Simulation summary

hexagonal perovskite Ba5Ta4O15 was studied in DFT-r2SCAN, where its mean sound velocity (Debye average) equals 3.21 km/s, its maximum sound velocity over all directions equals 5.71 km/s, its lowest elastic wave velocity along any direction equals 2.45 km/s, its Zac (polycrystalline) equals 41.5 MRayl and its Cahill minimum thermal conductivity κ_min at 300 K equals 0.93 W/m-K.
Within r2SCAN+rVV10, Sc4Al2O (scandium aluminum oxide) (I4/mmm) (remark: metallic, and in good metals electrons carry most of the heat) is found to have a mean sound velocity (Debye average) of 3.68 km/s, a maximum sound velocity over all directions of 8.03 km/s, a lowest elastic wave velocity along any direction of 2.16 km/s, a Zac (polycrystalline) of 20.5 MRayl and a Cahill minimum thermal conductivity κ_min at 300 K of 0.91 W/m-K.
Sr5BeNb36O96 (strontium beryllium niobium oxide) (Pm) was studied in DFT-r2SCAN, where its mean sound velocity (Debye average) equals 4.22 km/s, its maximum sound velocity over all directions equals 7.77 km/s, its lowest elastic wave velocity along any direction equals 3.45 km/s, its Zac (polycrystalline) equals 34.3 MRayl and its Cahill minimum thermal conductivity κ_min at 300 K equals 1.19 W/m-K.
NaCdBi (Pnma) was studied in r2SCAN+rVV10 (remark: metallic, and in good metals electrons carry most of the heat), where its mean sound velocity (Debye average) equals 1.53 km/s, its maximum sound velocity over all directions equals 3.03 km/s, its lowest elastic wave velocity along any direction equals 0.95 km/s, its Zac (polycrystalline) equals 18.2 MRayl and its Cahill minimum thermal conductivity κ_min at 300 K equals 0.32 W/m-K.